Calculated properties

YSc₂Al₂N₅ (space group R3m), neutral Al vacancy (site 1 of 2), 40-atom simulation cell, with respect to the elemental phases
functional: PBEsol
defect formation energy: 7.81 eV

Au₂Ag (space group Immm), neutral Ag self-interstitial, supercell size: 27 atoms, chemical potential limit: Ag-rich
functional: PBE
remark: doubtful: it includes the strain energy of another functional's geometry
defect formation energy: 7.63 eV

RbO3Cl (space group R3m), neutral Cl vacancy, 35-atom cell, from the pure elements
functional: PBE
defect formation energy: 1.26 eV

SnGeSTe (space group R3m), neutral Ge-on-Sn antisite, 28-atom simulation cell, with respect to the elemental phases
functional: rev-vdW-DF2
defect formation energy: 0.47 eV

HfZrSi₂O₈ (space group I4̄m2), neutral Zr-on-Si antisite (site 1 of 2), 36-atom simulation cell, with respect to the elemental phases
functional: revPBE
remark: doubtful: it includes the strain energy of another functional's geometry
defect formation energy: 1.00 eV

A15 Mo₃Pt (space group Pm3̄n), neutral Pt-on-Mo antisite, supercell size: 32 atoms, chemical potential limit: Pt-rich
functional: PBEsol
defect formation energy: -0.24 eV

silver (Ag) (space group Fm3̄m), neutral C interstitial defect, 27-atom simulation cell, with respect to the elemental phases
functional: MACE-MPA-0 (machine-learned potential)
defect formation energy: 4.00 eV

MgZnO₂ (space group P3m1), neutral Zn-on-Mg antisite (site 2 of 2), 32-atom simulation cell, with respect to the elemental phases
functional: PBE
defect formation energy: 2.40 eV

GaAl₂AsSb₂ (space group P1), neutral Ga self-interstitial, 24-atom simulation cell, with respect to the elemental phases
functional: r2SCAN
remark: doubtful: it includes the strain energy of another functional's geometry
defect formation energy: 1.85 eV

SnSiGe₂S₄Se₄ (space group Pm), neutral S vacancy (next to 1 Ge and 2 Si), 24-atom simulation cell, with respect to the elemental phases
functional: PBE+D3(BJ)
defect formation energy: 1.27 eV

bismuth selenoiodide (BiSeI) (space group Pnma), neutral Se self-interstitial, 24-atom simulation cell, with respect to the elemental phases
functional: PBE+D3(BJ)
defect formation energy: 1.48 eV

Pt₈GeSi₃ (space group P2/m), neutral Pt vacancy (next to 1 Ge, 6 Pt and 3 Si), 24-atom simulation cell, with respect to the elemental phases
functional: PBE
remark: doubtful: it includes the strain energy of another functional's geometry
defect formation energy: 1.24 eV

zinc-blende CdTe (space group F-43m), neutral Te-on-Cd antisite, 32-atom cell, Te-rich
functional: PBEsol
defect formation energy: 1.44 eV

cobalt antimony sulfide (CoSbS) (space group P2₁3), neutral S-on-Co antisite, 24-atom simulation cell, with respect to the elemental phases
functional: SevenNet-0 (machine-learned potential)
defect formation energy: 1.01 eV

NaPt₃B (space group P6/mmm), neutral B vacancy, 30-atom simulation cell, with respect to the elemental phases
functional: PBEsol
defect formation energy: 1.97 eV

Zn₄SeS₃ (space group P4̄3m), neutral Se vacancy, 32-atom simulation cell, with respect to the elemental phases
functional: LDA
remark: doubtful: it includes the strain energy of another functional's geometry
defect formation energy: 4.13 eV

SrCaC2O6 (space group Pmc21), neutral O vacancy (site 1 of 4), 40-atom cell, from the pure elements
functional: RPBE
remark: doubtful: it includes the strain energy of another functional's geometry
defect formation energy: 4.31 eV

LiH₂N (space group C2), neutral H vacancy (site 2 of 2), 32-atom simulation cell, with respect to the elemental phases
functional: PBEsol
defect formation energy: 2.60 eV

zinc metasilicate (ZnSiO₃) (space group Cm), neutral Si-on-Zn antisite (site 2 of 2), 30-atom simulation cell, with respect to the elemental phases
functional: PBE
remark: doubtful: it includes the strain energy of another functional's geometry
defect formation energy: -1.14 eV

GaAl₇ (space group Cmmm), neutral Al vacancy (next to 11 Al and 1 Ga), supercell size: 32 atoms, chemical potential limit: Ga-rich
functional: LDA
remark: doubtful: it includes the strain energy of another functional's geometry
defect formation energy: 0.76 eV

SiGe (space group Imm2), neutral Ge-on-Si antisite, 32-atom cell, Ge-rich
functional: PET-OMat-S (machine-learned potential)
defect formation energy: 0.19 eV

MoSTe, neutral Te vacancy in a sheet, +1% equibiaxial in-plane strain on a 36-atom cell, with the pure elements as reservoirs
functional: PET-OMat-S (machine-learned potential)
defect formation energy: 1.90 eV

NbSnS₄ (space group P2/m), neutral Sn-on-S antisite (next to 2 Nb and 1 Sn), 24-atom simulation cell, with respect to the elemental phases
functional: PET-OMAD-S (machine-learned potential)
remark: doubtful: it includes the strain energy of another functional's geometry
defect formation energy: 1.07 eV

Hf₂CO (space group R3̄m), neutral O self-interstitial, 28-atom simulation cell, with respect to the elemental phases
functional: PBE
remark: doubtful: it includes the strain energy of another functional's geometry
defect formation energy: -3.73 eV

Ta2WNb3C3N3 (space group P31m), neutral Ta vacancy, 36-atom cell, from the pure elements
functional: PBEsol
defect formation energy: 3.96 eV

CuGeAs (space group F4̄3m), neutral N interstitial defect, 24-atom simulation cell, with respect to the elemental phases
functional: LDA
defect formation energy: 1.62 eV

Re₃MoO₁₂ (space group P4/mmm), neutral O vacancy (site 1 of 4), 32-atom simulation cell, with respect to the elemental phases
functional: r2SCAN
remark: doubtful
defect formation energy: 4.01 eV

Rb3Bi (space group P63/mmc), neutral Bi vacancy, 24-atom cell, Rb-rich
functional: SevenNet-0 (machine-learned potential)
defect formation energy: -0.43 eV

YSeH (space group P6̄m2), neutral Li interstitial defect, 24-atom simulation cell, with respect to the elemental phases
functional: PBE
defect formation energy: 0.90 eV

InGa3Al2P6 (space group R3), neutral Al vacancy (site 1 of 2), 24-atom cell, from the pure elements
functional: r2SCAN+rVV10
remark: doubtful: it includes the strain energy of another functional's geometry
defect formation energy: 5.40 eV

yttrium niobate (YNbO₄) (space group P2₁), neutral O vacancy (site 1 of 4), 24-atom simulation cell, with respect to the elemental phases
functional: revPBE
defect formation energy: 5.28 eV

ScInN₂ (space group P4/nmm), neutral N vacancy (next to 1 In and 5 Sc), 32-atom simulation cell, with respect to the elemental phases
functional: MACE-MPA-0 (machine-learned potential)
defect formation energy: 3.23 eV